Computed values

Task: estimate the PBE result for Ta substituting for W in WMoO6 (space group P4cc) (1 in 4).
Answer: calculated highest occupied to lowest unoccupied eigenvalue gap 0.000 eV and calculated largest energy gap near the Fermi level 0.214 eV